First-principles data

Experimentally, ZnGa2Te4 (I-4) has a band gap of 1.35 eV (defect chalcopyrite, 298 K, structure assignment uncertain). defect chalcopyrite ZnGa2Te4 (I-4) was studied in HSE, where its theoretical band gap equals 1.8 eV.
Within r²SCAN, Sn₂MoO₆ (P4₂/mnm, #136) is found to have a net magnetic moment of 0.0 μB per atom.
Within r²SCAN0, Ba₇Sr₈VO₄(O₂)₁₄ (P1, #1) is found to have a formation energy of -2.0 eV per atom.
PtTl (P6/mmm, #191) (face: (1 1 0)) was studied in RPBE (remark: on (11−20)), where its potential of zero charge in RPBE equals -1.13 V and its double layer's capacitance in RPBE equals 17.8 μF/cm².
Within r²SCAN, FeAl₇Si₈O₂₈ (P1, #1) (remark: the magnetic order is undecided) is found to have a largest atomic moment of 3.76 μB, a magnetisation of 0.12 T and a lead of parallel spins over the best other order of 0.0 meV per magnetic atom.
Within r²SCAN, YPb₂ (I4/mmm, #139) is found to have a density of 9.67 g/cm³, an energy above competing phases of 214 meV/atom, a cohesive energy of 3.55 eV/atom and a states at Fermi level of 0.75 per eV per atom.
Experimentally, ZnAl2Se4 (phase not stated) has a band gap of 3.68 eV (single crystal, 10 K, direct, A exciton series limit, E||c, excitonic reflection spectra). ZnAl2Se4 (Fd-3m) was studied in G0W0 with spin-orbit coupling, where its theoretical band gap equals 2.9 eV.
The (011̄5) face of Fe₂Co₂Ga (R3̄m, #166) was studied in RPBE, where its adsorption energy of O by RPBE equals -0.389 eV.